r2SCAN+rVV10 gives one triplet O2 molecule in amorphous SnO2 (at one cell's bottleneck, in a ring of 5 Sn and 5 O atoms, centred 1.64 Å from the nearest atom of the undisturbed glass, closest contact O to O 2.04 Å, at the transition state) (remark: a learned potential made the glass; the search can miss sites where the gas takes an electron or reacts; the gas is partly an ion, which semilocal DFT favours; some of the gas's spin passes to the glass; a lower path may be missing) a Bader charge of the molecule of -0.50 e, a share of the free molecule's spin that stays on it of 0.70, a bond length in the molecule of 1.310 Å, a largest displacement of an atom of the glass of 0.48 Å and a strain energy of the glass of 1.38 eV.